formula  symmetry  method  result
antiperovskite BiCa3N  -  AFQMC on the volume (against r2SCAN)  relative change in cell volume on going from DFT to auxiliary-field QMC 0.0 %
BiZnO2Cl  P21/m  hybrid DFT (HSE06)  calculated bandgap energy 4.59 eV